Compound, Symmetry, System, Method, Remark, Result
one N atom replacing one O atom in amorphous Ga-Zn oxide (Ga:Zn atomic ratio 5:1), -, "mean over sites, Fermi level at the conduction band minimum, against ½N2 and ½O2", HISS, "a learned potential made the glass; not checked against measurements, and a related check on crystals missed; a single hole may be bound too weakly", energy required to form the defect in charge state 0 4.71 eV
amorphous ternary oxide containing indium and gallium in a mole ratio of 3 to 1, -, "O atom (neighbours Ga at 1.93 Å (which has 5 O), In at 2.12 Å (6 O), In at 2.16 Å (6 O), In at 2.33 Å (5 O); 2.7 Å from the defect) at an O vacancy holding one H (charge +1; as H on metal; the missing O was bonded to 3 In and 1 Ga; nearest metals In at 2.1 Å, Ga at 2.2 Å, In at 2.2 Å, In at 2.5 Å and In at 3.4 Å)", HSE06 ΔSCF on r²SCAN geometries, "not checked against measurements; a learned potential made the glass; without the cell's charged background, about 0.2 eV higher per unit of positive charge", O 1s core-level shift (CLS) from the mean O binding energy in the pristine film 0.26 eV
TiAl, "P4/mmm, no. 123", "V_Ti–Cl complex, Cl next to 4 Ti and 4 Al, one Al atom moved from its own site to a site of Ti", PBEsol on rescaled r²SCAN geometries, "not checked against measurements; run without spin, though r2SCAN would give the crystal moments", "vacancy trapping energy of interstitial chlorine neglecting zero-point energy (positive when trapping is favorable) 2.48 eV; Cl–vacancy binding energy (relative to interstitial Cl, positive for attraction, with r2SCAN ZPE correction) 2.50 eV"
4H-SiC, P63mc, "Cl on C's site next to vanadium (V, which isn't a vacancy) on Si's site, 4H polytype, charge +1, spin 3/2, on the quasi-cubic site of C and the quasi-cubic site of Si, about Cs symmetry, nucleus: Si with 4 C at 1.88 to 1.90 Å, 5.62 Å from the atom with the most spin", r²SCAN on HSE06 geometries, -, local spin population from Voronoi analysis 0.020 electrons
missing O atom near the interface of amorphous La2O3 with amorphous SiO2, -, "0.8 Å into the amorphous La2O3 from interface 2, at a site bonded to 3 La + 1 Si, Fermi level at the VBM of amorphous La2O3, against O2 molecules", r²SCAN, one site in one model; a nearby site is lower; a lower state of another sort isn't counted; a lower structure may be missing; not checked against measurements, formation energy of the +2 charge state 3.55 eV
amorphous ternary oxide containing indium and zinc in a mole ratio of 2 to 1, -, "In atom (bonded to 6 O; 2.64 Å from the defect) at interstitial H (charge +1; as a hydroxyl; nearest metals Zn at 2.4 Å, In at 2.6 Å, Zn at 2.8 Å, In at 2.9 Å and In at 2.9 Å)", r²SCAN, "not checked against measurements; a learned potential made the glass; without the cell's charged background, about 0.2 eV higher per unit of positive charge; with the core hole its sign may differ", initial-state In 1s core-level binding energy shift relative to the In average in the defect-free film 0.01 eV; change in the atom's initial-state In 1s binding energy on introducing the defect 0.17 eV
substitutional indium on an tantalum site in a-TaB2, -, mean over sites, RPBE on r²SCAN geometries, not checked against measurements; a learned potential made the glass, E_sub with μ_In and μ_Ta set to the bulk elements 4.02 eV
Cu adatom bearing a cyclic CCHCHCHCH ligand on Cu(111), -, -, RPBE//rev-vdW-DF2, "the same calculation in rev-vdW-DF2 missed its lab check; an adsorbate's ring lies on the surface, and has nearly left its metal", "E_form (ref. Cu(s), CH4(g), H2(g)) 8.41 eV"
vacuum-separated Hf0.5Zr0.5O2 (010) slab containing 6 cation planes and constructed from the non-centrosymmetric orthorhombic structure (space group Pca2_1), -, "polar axis c, Hf and Zr in alternate planes, with 2 × (O added as a peroxide) on each face per 27 Å² cell", HSE06 on r²SCAN+rVV10 geometries, not checked against measurements, size of the vacuum-level shift from one face to the other 1.30 eV
dissociation of adsorbed Ta(CH3)(NH)Cl to adsorbed Ta(CH3)Cl and NH on N-terminated ε-TaN(10-11), -, -, harmonic transition-state theory on rev-vdW-DF2, this method missed its lab check on barriers; the saddle has no imaginary mode on a rigid slab, "200 °C forward rate constant, log10(k/s⁻¹) 2.5; 300 °C forward rate constant, log10(k/s⁻¹) 4.3; 400 °C forward rate constant, log10(k/s⁻¹) 5.5; log10 of the reverse rate constant in s⁻¹ at 300 °C, per site at unit coverages 8.2"
BaTiO3-based perovskite alloy with 1 Sr on the Ba sublattice and 1 Hf on the Ti sublattice per 8 formula units, -, "one quasi-random cell, stress-free, space group R3m, pseudocubic axes a ≤ b ≤ c, single domain at 0 K and fixed strain", LDA, "the same calculation in r2SCAN+rVV10 missed its lab check; the cell is polar, so this may be a frozen ferroelectric's response", "smallest principal static dielectric constant ε_s,min 44.2; intermediate principal static dielectric constant 71.4; largest eigenvalue of the static dielectric tensor 71.4"
the aqueous cleavage of the Si-C bond of Si(CH2SiH3)F2-CH2SiH3 (a cluster model of SiC or SiCO) by HF, -, "3 further explicit waters, etchant at 1 mol/L, associative path", ωB97M-V/SMD//B3LYP-D4, this method missed its lab check, "product-complex free energy at 25 °C, referenced to the free reactants -61.3 kJ mol⁻¹"
Ga dangling bond (back-bonds to two As and one O) near Al2O3 on In0.5Ga0.5As(001) with a cation-terminated surface, -, "0.5 Å into the In0.5Ga0.5As from interface 2, the lower cation-terminated (001) face of In0.5Ga0.5As against Al2O3, total charge 0, reaction: Ga-H + HCl → Ga-Cl + H2", r²SCAN, one path at one site in one model; not checked against measurements, ΔE_rxn (separated reactants → separated products) -1.10 eV
the reactant complex of the gas-phase ligand exchange Ta((CH3)3CN)(N(CH3)2)3 + SiH2Cl2 → TaH((CH3)3CN)(N(CH3)2)2 + SiHCl2N(CH3)2, -, singlet, ωB97X-D3(BJ), -, "entropy minus the summed entropies of the isolated reactants, all at 1 bar and 298 K -196.3 J/(mol K); Ta–Cl distance for the extra bond between the two reactants 2.82 Å; Mayer bond order for the additional inter-reactant Ta-Cl bond 0.33; sum of Hirshfeld charges on the atoms of the first reactant 0.20 e"
the reactant complex of the gas-phase protolysis HfFI3 + HF → HfF2I2 + HI, -, singlet, ωB97X-D3(BJ), -, "entropy minus the summed entropies of the isolated reactants, all at 1 bar and 298 K -122.2 J/(mol K); sum of Hirshfeld charges on the atoms of the first reactant -0.11 e"
antiparallel bilayer of CdI2-type ZnBr2 on GaSe in AbbA CbA stacking, -, "sites lettered from the bottom, anions in capitals, strained to a common lattice", rev-vdW-DF2, not checked against measurements; sensitive to the choice of valence shells, E − E(AbbA BaC) -1.78 meV per unit cell; spacing of the atomic planes bounding the van der Waals gap 3.226 Å